Calculated properties

- strontium digallide (P6/mmm, No. 191), -3% uniaxial deformation along [1-100]: SCAN (remark: doubtful) energy difference ΔE with respect to the unstrained lattice 9.499 meV/atom
- ordered Sn0.5Ge0.25Si0.25 (P3m1, No. 156), +3% [0001] uniaxial strain, lateral dimensions fixed: PBE mean density of states in a window of roughly ±0.2 eV centred on EF 0.270 states/eV per atom, applied uniaxial stress (σ > 0 for tension) 2.754 GPa
- Ta2LiO5 (Pmmn, No. 59): HSEsol calculated energy band gap 0.00 eV
- HfSr3F10 (Pmmm, No. 47): SevenNet-0 (machine-learned potential) ΔEf -3.77 eV atom⁻¹
- HfZnF6 (Fm-3m, No. 225), under biaxial strain of -1.2% in the (110) plane: PBE mass density 4.466 g/cm^3, avg. NN distance rNN 2.013 angstrom, min. Zn–1NN distance 2.009 angstrom, distance from Zn to its farthest first-shell neighbor 2.053 angstrom, strain perpendicular to the (110) plane 1.249 %
- HgCd2STe2 (Imm2, No. 44), +1.6% [001] uniaxial strain, lateral dimensions fixed: Stillinger-Weber (force field) energy difference ΔE with respect to the unstrained lattice 1.673 meV/atom, applied uniaxial stress (σ > 0 for tension) 1.093 GPa
- iron selenide (P6_3/mmc, No. 194), constrained to the MnSe lattice: LDA mean density of states in a window of roughly ±0.2 eV centred on EF 1.615 states/eV per atom, average vF 1.096 10⁵ m/s, maximum local spin moment 3.080 Bohr magnetons
- HfZr3O8 (P-4m2), -1.6% uniaxial strain along [001]: HSE06@PBE calculated direct band gap 6.118 eV
- Al3As2Sb (P3m1, No. 156): PBE ΔEf -0.35 eV atom⁻¹
- CrCl3, sheet: LDA calculated energy band gap 1.62 eV
- Zn4SSeTe2 (P3m1, No. 156): r2SCAN mass density 5.259 g/cm^3, avg. NN distance rNN 2.480 angstrom, lattice constant a 4.117 angstrom, lattice constant c 27.01 angstrom, average distance from the Zn site to its 4 nearest neighbors 2.528 angstrom
- MoSTe (R3m): PBE+D3(BJ) K0 60 GPa
- Al3PAs2 (Imm2, No. 44): PBE ΔEf -0.53 eV atom⁻¹
- ordered ZnS0.75Te0.25 (P3m1, No. 156): PBEsol (remark: doubtful: the gap is so narrow that the bands may be inverted) hole eff. mass (directional harmonic avg.) 0.255 mₑ
- MnGeTe2 (Pmmm, No. 47): PET-OMat-S (machine-learned potential) ΔEf -0.06 eV atom⁻¹
- ordered Sn0.1Si0.9 (I-4, No. 82): PET-OMat-S (machine-learned potential) ΔEf 0.04 eV atom⁻¹